DFT results

HSE06 gives a Cr-on-Al substitution in glassy Al40O60 (remark: this method failed its lab check; a learned potential made the glass; often metastable) a standard deviation over sites of the transition level above valence band (+3/+2) of 0.49 eV.